First-principles data

compound; symmetry; method; remark; result; lab value
Co3MnY2; P6_3/mmc, no. 194; DFT (r2SCAN); -; average interband ε₂ between 800 and 2500 nm 43; -
V5Rb3O14; P31m, no. 157; DFT (r2SCAN); -; "avg. Bader charge (Rb) 0.90 e; avg. Bader charge (V) 2.29 e; avg. Bader charge (O) -1.01 e"; -
KNaThCl6; P-31c; r²SCAN+rVV10; -; "Th–Cl nearest-neighbor distance 2.69 Å; Na–Cl nearest-neighbor distance 2.78 Å; K–Cl nearest-neighbor distance 3.10 Å"; -
Pu4PI5; C2/m, no. 12; r²SCAN+rVV10; -; ΔHf -1.36 eV atom⁻¹; -
Zn4AgPt3Ca2; P-4m2, no. 115; DFT (r2SCAN); -; "Ca-3d N(EF) per eV per Ca atom 0.30; Pt-5d N(EF) per eV per Pt atom 0.17; Ag-4d N(EF) per eV per Ag atom 0.048; Zn-3d N(EF) per eV per Zn atom 0.009"; -
Fe4P6ON12; I-43m; DFT (r2SCAN); -; "energy above the convex hull 0.0 meV per atom; cohesive energy per atom 4.86 eV atom⁻¹; volumetric mass density 3.77 g/cc"; -
Au4CuTa; P4/mmm, no. 123; DFT (r2SCAN); -; "Ta-5d N(EF) per eV per Ta atom 1.09; Cu-3d N(EF) per eV per Cu atom 0.11; Au-5d N(EF) per eV per Au atom 0.11"; -
Ni13Y3B2; P6/mmm, no. 191; DFT (r2SCAN); metallic, and in good metals electrons carry most of the heat; "ratio of bulk modulus to shear modulus 2.05; longitudinal speed of sound 6.01 km s⁻¹; transverse sound velocity 3.27 km s⁻¹; average elastic wave velocity vm 3.65 km s⁻¹; ΘD 467 K; minimum lattice thermal conductivity 1.3 W/m·K"; Debye temperature = 374 K (calorimetric)
Cu3SiS4; Pmn2_1, no. 31; DFT (r2SCAN); -; "modulus of elasticity in shear 33.9 GPa; Young's modulus E 90.1 GPa; Poisson's ratio σ 0.33; volumetric mass density 4.14 g/cc; inverse volume compressibility 88.5 GPa; AU 0.39"; -
Al2ZnHf3; P4/mmm, no. 123; DFT (r2SCAN); -; "hyperbolic spectral bandwidth Δ(ħω) 0.00 eV; average interband ε₂ between 800 and 2500 nm 32"; -
Zn6VTi; P4/mmm, no. 123; DFT (r2SCAN); -; net magnetic moment μ 0.00 Bohr magnetons per atom; -
Ru2MgGe; Cmcm, no. 63; DFT (r2SCAN); -; "interband contribution to ε2 at 3 eV 9.8; interband contribution to ε2 at 5 eV 8.1"; -
CuHfSc2; P4/mmm, no. 123; DFT (r2SCAN); -; electronic density of states at the Fermi level N(EF) 1.00 per eV per atom; -
VI2·2H2O; P-1, no. 2; hybrid DFT (HSE06); -; magnitude of the largest V magnetic moment within atomic spheres 2.26 μB; -
SbTeCl; P3m1, no. 156; r²SCAN+rVV10; -; "principal component of the electric field gradient at the chlorine site 1.20 ×10²¹ V/m²; (Vxx − Vyy)/Vzz at the Cl site 0.00; magnitude of e²qQ/h at the Cl site 2.37 MHz; highest nuclear quadrupole resonance frequency of chlorine 1.18 MHz"; -
AlNi4Y; F-43m, no. 216; DFT (r2SCAN); -; "ratio of absorption cross-section to particle volume for a small sphere suspended in water at wavelengths of 400 to 700 nm 20 μm²/μm³; ratio of absorption cross-section to particle volume for a small sphere suspended in water at wavelengths of 700 to 1350 nm 4.0 μm²/μm³"; -